- NH2NH adsorbed on Ru(0001) precovered with 2.9 CH2CHCH2 per nm², 1.02 nm² cell: RPBE//rev-vdW-DF2 (remark: the same calculation in rev-vdW-DF2 missed its lab check on clean surfaces) energy of formation from NH3(g) and H2(g) 1.68 eV, adsorption energy relative to that on the clean surface (positive = destabilized) 0.59 eV
- MoCl4 adsorbed on Si-terminated tetragonal MoSi2(112) precovered with 6.5 CH3 per nm², A = 1.24 nm²: rev-vdW-DF2 (remark: the surface itself rearranges; the layer rearranges into a higher form than its reference, and a lower one may exist; the layer has a lower arrangement that the search missed; may include a further rebuilding of the surface) shortest Mo–Si bond length between adsorbate and surface 2.46 angstrom, shortest bond from adsorbate Mo to surface Mo 2.65 angstrom, shortest Cl–Si bond length between adsorbate and surface 2.23 angstrom, length of the longest Mo-Cl bond within the adsorbed species 2.57 angstrom
- La on Hf's site near the interface of amorphous HfO2 on amorphous InGaZn4O7, 0.8 Å into the amorphous HfO2 from interface 1, at a site bonded to 5 O: HSE06 (remark: one site in one model; involves a charge at which the stack's own anions bond to each other; this method missed its lab check) E_t − E_v (+1/-1), a-InGaZn4O7 1.77 eV, trap depth below the conduction band of amorphous InGaZn4O7, +1/-1 transition 0.71 eV, E_t − E_v (+1/-1), a-HfO2 1.49 eV, trap depth below the conduction band of amorphous HfO2, +1/-1 transition 4.06 eV
- 4H-SiC (space group P63mc), defect pair of substitutional Cl on the C site and a F interstitial (Cl_C–F_i), 4H polytype, charge +1, spin 1/2, on the hexagonal site of C, about C1 symmetry, nucleus: Si with 4 C at 1.88 to 1.90 Å and 1 Si at 2.63 Å, 2.63 Å from the atom with the most spin: PBEsol on HSE06 geometries Voronoi spin population of the atom 0.045 electrons
- the reaction cyclo[CH2CHCHCHCHCHCHCH]* → cyclo[CCHCH2CHCHCHCHCH]* + H* on Rh(100): optB88-vdW//rev-vdW-DF2 (remark: the same calculation in rev-vdW-DF2 missed its lab check) E_TS − E_IS, with the adsorbed reactant as initial state 0.79 eV
- Si2N2O (space group Cmc21), defect pair of substitutional F on the O site and a N-on-O antisite (F_O–N_O), lowest-energy structure taken separately for each charge: HSE06 (remark: not checked against measurements) ΔE_f (q = 0) at a hydrostatic volume change ΔV/V_0 = -1.5% 45 meV, ΔE_f (q = 0) at a hydrostatic volume change ΔV/V_0 = +1.5% -51 meV, formation enthalpy change of the defect in charge state 0 with -2% equibiaxial strain in the (001) plane 120 meV, formation enthalpy change of the defect in charge state 0 with +2% equibiaxial strain in the (001) plane -187 meV, formation energy change ΔE_form of the defect in charge state 0 (uniaxial stress ∥ [100], -1% strain) 41 meV, formation energy change ΔE_form of the defect in charge state 0 (uniaxial stress ∥ [100], +1% strain) -48 meV
- BN (space group F-43m), S on N's site next to interstitial H, charge 0, C3v symmetry, local vibrational mode: the highest of 2, mainly a stretch of B-H: r2SCAN fraction of the mode's kinetic energy localized on the defect's H atom 0.95, mode KE fraction on one B (1.14 Å from defect H) 0.04, displacement angle θ relative to ⟨111⟩ (defect H) 0 degrees
- amorphous SiO2 with 4.1×10¹⁴ F atoms/cm², ligand transfer F* + Ga(NMe2)3 → NMe2* + GaF(NMe2)2, which hands NMe2 to a top Si atom (originally bonded to 3 O and 1 F), cell area 1.45 nm²: r²SCAN+rVV10 (remark: one patch of a glass that a learned potential made; the saddle may be that of another motion; the surface is metastable, as it has a lower form) zero-point vibrational energy correction to the barrier from the adsorbed state -0.03 eV, ZPE correction to the transition-state energy (vs. separated reactants) 0.03 eV
- amorphous In-Ga-Zn oxide (In:Ga:Zn = 5:1:6), O atom (bonded to 3 In and 1 Zn; 2.58 Å from the defect) at an O vacancy with one H 2.5 Å away (charge -1; as H on metal; the missing O was bonded to 3 In; the metals nearest to the vacant site are In at 1.9 Å, In at 2.2 Å, In at 2.4 Å, In at 2.5 Å and Ga at 3.6 Å): r2SCAN (remark: not checked against measurements; a learned potential made the glass; it may ionize in a larger cell; metals trap two of the electrons, and in HSE06 such forms are almost never as stable as charge +1; includes a lasting rearrangement of the glass; without the cell's charged background, about 0.2 eV higher per unit of positive charge; with the core hole its sign may differ) O 1s binding energy shift without final-state effects, relative to the O average in the defect-free film 0.43 eV, initial-state ΔBE(O 1s) vs. the same atom without the defect 0.06 eV
- F-terminated Si(100)-(2×1) (one F per dimer atom), one impact of a neutral 25 eV Kr atom, impinging normally, impact parameters 1.31 Å (Si, 2.5 Å below the top) and 0.63 Å (Si, 3.9 Å below the top), slab 0 K, depth below the host's uppermost atom, negative if above: r²SCAN molecular dynamics (remark: one trajectory, not a mean) projectile KE after 1.3 fs 25.02 eV, projectile KE after 9.8 fs 24.94 eV, projectile KE after 18.4 fs 24.47 eV, projectile KE after 27.2 fs 23.44 eV, projectile KE after 36.1 fs 22.74 eV, projectile KE after 45.1 fs 22.45 eV
- the reaction H2O* + O* → 2 OH* on Si-terminated TaSi2(10-12) precovered with 11.8 O per nm², 1.53 nm² cell: optB88-vdW//rev-vdW-DF2 (remark: the same calculation in rev-vdW-DF2 missed its lab check on clean surfaces' barriers; the surface itself rearranges; the layer rearranges into a lower form than its reference; the layer has a lower arrangement that the search missed; the barrier may be too low, as DFT didn't follow the whole path) E_act vs. separately adsorbed reactants 0.43 eV, activation energy of the reverse reaction from the separately adsorbed products 2.59 eV
- a-In-Zn-O (cation ratio In:Zn = 5:1), O atom (bonded to 3 In at 2.07 to 2.11 Å), quenched structure 6, no defects: r²SCAN with semicore states (remark: such values missed their lab check; a learned potential made the glass) ¹⁷O quadrupolar coupling constant C_Q 5.96 MHz
- solid Fe(C10H16NO)(C5H5) (C10H16NO has SMILES CC([c-]1ccc(CO)c1)N(C)C), molecular crystal structure, sp. gr. P212121, primitive cell containing 4 f.u.: r²SCAN-D4//rev-vdW-DF2 (remark: the same calculation in rev-vdW-DF2 missed its lab check on differences between like compounds) ΔE_sub (static, no vibrations) 130.3 kJ mol⁻¹, molar enthalpy of sublimation at T = 298 K, taken as the electronic sublimation energy minus 2RT 125.3 kJ mol⁻¹, D4 dispersion contribution to the static sublimation energy 66.7 kJ mol⁻¹
- atomic Cl adsorbed on Ni-terminated δ-Ni2Si(100) (axes b < a < c) precovered with 5.7 CO per nm², A = 1.05 nm²: optB88-vdW//rev-vdW-DF2 (remark: the same calculation in rev-vdW-DF2 missed its lab check on clean surfaces) chemisorption or physisorption energy (negative if bound) -3.21 eV, adsorption energy relative to that on the clean surface (positive = destabilized) 0.30 eV
- Mg-substituted AlAs (F-43m, 3.12% Mg occupancy on the Al site, 6.8×10²⁰ cm⁻³), neutral dopants in a periodic supercell, undoped r2SCAN lattice parameters, without SOC: TASK on r²SCAN geometries (remark: not checked against measurements) number of mobile holes per impurity atom 1
- a-In-Zn-O (cation ratio In:Zn = 1:2), O atom (neighbours Zn at 1.83 Å (which has 3 O), Zn at 2.07 Å (4 O), Zn at 2.08 Å (4 O), Zn at 2.09 Å (4 O); 2.38 Å from the defect) at an O vacancy (charge +2; the missing O was bonded to 1 In and 3 Zn; nearest metals Zn at 2.1 Å, Zn at 2.3 Å, In at 2.6 Å, Zn at 2.9 Å and Zn at 2.9 Å), 1 eV line broadening, absolute energy scale set by the measured peak of ZnO: r²SCAN with half a core hole (remark: such values missed their lab check; a learned potential made the glass) O K-edge onset energy (σ = 0.25 Mb) 531.32 eV, O K-edge XAS intensity-weighted average energy (IWAE, 528–548 eV) 538.52 eV, location of the 1st of 3 maxima in the O K-edge absorption cross-section 534.5 eV, O K-edge absorption peak energy (2nd of 3 peaks) 537.6 eV, energy position of peak 3 of 3 in the O K-edge absorption spectrum 543.3 eV
- decomposition of CH2N* to HCN* and H* on the Sc/Si-terminated (010) surface of ScSi indexed with c < a < b: harmonic transition-state theory on optB88-vdW//rev-vdW-DF2 (remark: the same calculation in rev-vdW-DF2 missed its lab check on barriers) log10 k_fwd (s⁻¹) at 200 °C 5.9, log10 k_fwd (s⁻¹) at 300 °C 7.1, log10 k_fwd (s⁻¹) at 400 °C 7.9, log10 of the reverse rate constant in s⁻¹ at 300 °C, per site at unit coverages 7.1
- grain boundary diffusion of Cl along the Σ5 (210)[001] symmetric tilt grain boundary in fcc Au: PBEsol (remark: the same calculation in r2SCAN missed its lab check) solute segregation energy from the preferred site in bulk gold (negative for binding) -0.89 eV
- free-standing Hf0.5Zr0.5O2 slab (parent phase: polar orthorhombic Pca21, orientation: (011), cation layers: 8), polarization along the c axis, alternating Hf/Zr layers, coverage of 3 HF per 37 Å² on each surface: r²SCAN+rVV10 (remark: not checked against measurements; the bare film is only metastable; sensitive to the arrangement of H) change in ionization potential relative to the bare film (from the bulk VBM, averaged over both surfaces) 1.40 eV
- Ge(100)-(2×1), with one SH and one H on each dimer, and every SH on the same side of the row, reaction S-H* + WF6 → S-WF5* + HF (first ligand exchange), 1.28 nm² cell: transition-state theory on rev-vdW-DF2//r²SCAN+rVV10 (remark: r2SCAN+rVV10 missed its lab check on barriers) log10 of the rate constant in s⁻¹ from the adsorbed state at 300 °C 2.4, log10 of the rate constant in s⁻¹ from the adsorbed state at 400 °C 3.6
- antiferrodistortive TiSrO3, defect pair of substitutional Na on the Sr site and a H interstitial (Na_Sr–H_i), charge 0, C1 but nearly Cs symmetry, local vibrational mode: the only one, mainly a stretch of O-H: HSE06 at r²SCAN's lattice (remark: the perfect host has unstable modes in r2SCAN) harmonic vibrational frequency 3820 1/cm
- wurtzite AlN (space group P63mc), Li on Al's site next to Zn on Al's site, charge -1, spin 1, about Cs symmetry, nucleus: Al with 4 N at 1.86 to 1.91 Å, 4.63 Å from the atom with the most spin, mean of 4 alike: HSE06 ²⁷Al quadrupolar coupling constant 4.77 MHz, electric field gradient asymmetry parameter 0.43, Voronoi spin population of the atom -0.001 electrons, PAW-sphere s spin population of the atom -0.003 electrons, N_p↑ − N_p↓ in the atom's PAW sphere -0.005 electrons, d contribution to the site's PAW-sphere spin magnetisation 0.004 electrons
- a-In-Zn-O (cation ratio In:Zn = 2:1), In atom (bonded to 5 O; 3.81 Å from the defect) at interstitial H (charge -1; as H on metal; nearest metals Zn at 1.6 Å, Zn at 1.8 Å, Zn at 2.9 Å, In at 2.9 Å and In at 3.1 Å): LAK on r²SCAN geometries (remark: such values missed their lab check, which had only other elements; a learned potential made the glass; usually not the lowest form at this charge) nuclear quadrupole interaction constant C_Q(¹¹⁵In) -248 MHz
- single Cu adatom at a close-packed step on vicinal Ta(110): transition-state theory on RPBE with PBEsol's prefactor (remark: the same calculation in r2SCAN+rVV10 missed its lab check on barriers; the prefactor is assumed, and may be tenfold off) k_ex,down per path (T = 100 °C) 0.020 s⁻¹